DFT results

DFT-PBEsol predicts that a nanosheet of TiZrNTe2 (biaxial strain ε∥ = -0.75%) has a density of states within about 0.2 eV of the Fermi energy of 0.377 states/eV per atom, a ΔE vs. the undeformed cell of 1.702 meV atom⁻¹ and an average in-plane stress σ2D (+ tensile, − compressive) of -1.824 N/m.
RPBE predicts that PtGaAl in R-3m has a density of states within about 0.2 eV of the Fermi energy of 0.374 states/eV per atom.
WC gives Ta2Se5 in Cmmm a density of states within about 0.2 eV of the Fermi energy of 0.595 states/eV per atom.
DFT-PBEsol gives cubic MnNi2Si in Fm-3m a density of states within about 0.2 eV of the Fermi energy of 0.676 states/eV per atom, a mean magnitude of the group velocity on the Fermi surface of 3.962 10⁵ m/s, a DOS spin polarization near EF of -30.84 % and a maximum spin magnetic moment on a single atom of 3.138 μB.
AM05 predicts that CoNiGeSi in Pmm2 (+1.2% biaxial strain in the (010) plane) has a density of states within about 0.2 eV of the Fermi energy of 0.543 states/eV per atom, a mean magnitude of the group velocity on the Fermi surface of 3.041 10⁵ m/s, a ΔE vs. the undeformed cell of 2.181 meV atom⁻¹ and an average in-plane stress (tensile positive) of 2.169 GPa.
PW91 predicts that tetragonal Ta2NbC3 in I4/mmm ([100]–[001] shear strain: +4.5%) has a density of states within about 0.2 eV of the Fermi energy of 0.288 states/eV per atom.
PBEsol+SOC gives Ti4Si3Ge in P2/m a density of states within about 0.2 eV of the Fermi energy of 0.537 states/eV per atom.
DFT-PBEsol gives cubic NbIr3 in Pm-3m a density of states within about 0.2 eV of the Fermi energy of 0.386 states/eV per atom, a mean magnitude of the group velocity on the Fermi surface of 6.099 10⁵ m/s, a GH of 223.8 GPa, a Young's modulus (Voigt–Reuss–Hill average) of 553.2 GPa, a single-crystal elastic constant C11 of 574.1 GPa and a single-crystal elastic constant C12 of 236.5 GPa.